* Al2 Mo1 (space group P4/mmm), (001) biaxial strain, ε = -0.75%: PET-OMat-S (machine-learned potential) volume per atom 19 Å^3/atom
* ordered ZnTe0.25Se0.75 (space group P-43m): PET-OMat-S+D3(BJ) (machine-learned potential) volume per atom 24 Å^3/atom
* Ga6 La1 (space group Pm-3m): PBEsol volume per atom 28 Å^3/atom
* In1 Pd1 (space group Pm-3m): LAK volume per atom 19 Å^3/atom
* Ag3 Cu3 Sn2 (space group Pm), (001) biaxial strain, ε = +1%: PET-OMat-S (machine-learned potential) volume per atom 17 Å^3/atom
* Hf8 N5 (space group P-4m2), under uniaxial strain of +1.2% in the [001] direction: PBEsol volume per atom 14 Å^3/atom
* ordered MoSe0.5Te1.5 (space group P3m1): PBE+D3(BJ) volume per atom 23 Å^3/atom
* Al1 N3 Sc2 (space group P-3m1), P-3m1 ordering, 17% unlike pairs: PBEsol volume per atom 10 Å^3/atom